Computed values

formula & symmetry & theory & enthalpy of formation [eV/atom] \\
\hline
AlTaMoC & P6_3mc, No. 186 & DFT-PBEsol & -0.4 \\